Simulation summary

PET-OMAD-S (machine-learned potential) predicts that TiRuGe [#194] (remark: without LO-TO splitting) has a highest-frequency Γ mode without LO–TO splitting of 313 1/cm.

r2SCAN meta-GGA gives TiNi₂Si [#225] a calculated density of 6.778 g/cm3, an average nearest-neighbor distance ⟨d_NN⟩ of 2.487 Å, a lattice constant a of 5.743 Å and a ⟨d_NN⟩ (Si site, 8-fold coordination) of 2.487 Å.

r²SCAN+rVV10 predicts that TlAgS [#129] has a lattice constant a of 4.143 Å, a lattice parameter c of 8.077 Å, a calculated density of 8.247 g/cm3, an average nearest-neighbor distance ⟨d_NN⟩ of 2.829 Å and an average distance between Ag and its 4 nearest neighbours of 2.673 Å.

r2SCAN meta-GGA gives InAl4P5 [Cm] a static dielectric constant of 10.1.

mBEEF gives Ba₂ZnF₆ [#164] (remark: doubtful) a hole effective mass (harmonic mean over directions) of 3.534 m0.

r2SCAN meta-GGA gives Cr₂Se₃ [#167] an E_form of -0.82 eV atom⁻¹. Measurements on Cr2Se3 (γ) find a formation enthalpy of -246.7 kJ/mol (298.15 K, from Gibbs energy at 453 K and calorimetric entropies, electrochemical cell).

DFT (PBEsol) predicts that ZnTa2O6 [P42/mnm] has a computed smallest direct gap of 2.869 eV. Experimentally, ZnTa2O6 (Pbcn) has a band gap of 4.36 eV.

SevenNet-0 (machine-learned potential) gives Al5Sb3As2 [Cm] (+2.25% biaxial strain in the (001) plane, other dimensions held) (remark: without LO-TO splitting) a highest-frequency Γ mode without LO–TO splitting of 297 1/cm.

GW (G0W0 from r²SCAN) gives Sc2InGaN4 [P3m1] a computed band-gap energy of 2.48 eV.

PET-OMAD-S (machine-learned potential) gives Hf₂TaNbGe₂ [#71] a G_VRH of 65.34 GPa, a Young's modulus (Voigt–Reuss–Hill average) of 170.8 GPa, a Poisson's ratio (Voigt–Reuss–Hill average) of 0.307, a v_L (polycrystal) of 4.418 km s⁻¹, a polycrystalline transverse sound velocity of 2.333 km s⁻¹ and a θ_D from elastic constants of 296.9 K.

r2SCAN meta-GGA gives WPd₂Ag [#123] ((001)-plane biaxial strain: +0.75%) a lowest ω_opt(Γ) (< 0 if imaginary) of 89.12 1/cm.

revM06 gives Na₆B₂AsP₃ [#146] a computed smallest direct gap of 4.139 eV.

r2SCAN meta-GGA predicts that ZnPtSb [#216] has a ρ(300 K) of 12.5 μΩ-cm.

r2SCAN meta-GGA predicts that AlBAs₂ [#160] (ε = -3% along [11̄00], all other strain components zero) has an average nearest-neighbor distance ⟨d_NN⟩ of 2.160 Å, a min. As–1NN distance of 2.069 Å and a maximum distance from As to its first-shell neighbors of 2.449 Å.

WC predicts that TiCu₃ [#221] has a net magnetization of 0.25 μ_B/atom.

HSE06 hybrid DFT gives Ta₄P₄Te₃Se [#5] an E_form of -0.58 eV atom⁻¹.